Computed values

DD-PBE0 on HSE06 geometries gives a vacancy of B next to a vacancy of N in h-BN (space group P63/mmc) (at the measured lattice, charge -1, spin 1/2, about C2v symmetry, nucleus: B with 3 N at 1.39 to 1.47 Å, 1.39 Å from the atom with the most spin, mean of 2 alike) a ¹¹B isotropic HFCC of -8.63 MHz, an axial part b of the boron-11 hyperfine tensor (where A∥ = a + 2b) of 3.33 MHz, a CQ(¹¹B) of 3.62 MHz and an atomic spin population (Voronoi partitioning) of -0.004 electrons. HSE06 predicts that B on C's site next to B on C's site in 4H-SiC (space group P63mc) (4H polytype, charge +1, spin 1/2, on the quasi-cubic site of C and the quasi-cubic site of C, about C1 symmetry, nucleus: B with 4 Si at 1.94 to 2.12 Å, part of the defect and with the most spin) (remark: probably depends on the cell's size; in a test radical the isotropic part was over 25% off the all-electron value) has a ¹¹B isotropic HFCC of 7.43 MHz and an axial part b of the boron-11 hyperfine tensor (where A∥ = a + 2b) of 11.1 MHz. HSE06 predicts that the complex formed by a nitrogen dopant on an oxygen site and a boron dopant on a silicon site in low quartz (silica) (charge -1, spin 1/2, about C1 symmetry, nucleus: B with 3 O at 1.47 Å and 1 N at 1.53 Å, part of the defect, 1.53 Å from the atom with the most spin) (remark: in a test radical the isotropic part was over 25% off the all-electron value) has a ¹¹B isotropic HFCC of -22.2 MHz and an axial part b of the boron-11 hyperfine tensor (where A∥ = a + 2b) of 2.93 MHz. r2SCAN on HSE06 geometries gives B on Si's site next to B on Si's site in beta-Si3N4 (space group P63/m) (charge -1, spin 1/2, about Cs symmetry, nucleus: B with 4 N at 1.59 to 1.71 Å, part of the defect, 1.71 Å from the atom with the most spin) (remark: in a test radical the isotropic part was over 25% off the all-electron value) a ¹¹B isotropic HFCC of -20.6 MHz and an axial part b of the boron-11 hyperfine tensor (where A∥ = a + 2b) of 1.71 MHz. PBEsol on HSE06 geometries predicts that B on Si's site next to interstitial Fe in diamond cubic Si (space group Fd-3m) (charge +1, spin 2, about Cs symmetry, nucleus: B with 4 Si at 2.10 to 2.17 Å and 1 Fe at 2.17 Å, part of the defect, 2.17 Å from the atom with the most spin) has a ¹¹B isotropic HFCC of -2.67 MHz, an axial part b of the boron-11 hyperfine tensor (where A∥ = a + 2b) of 0.47 MHz, a CQ(¹¹B) of -0.55 MHz and an atomic spin population (Voronoi partitioning) of 0.094 electrons.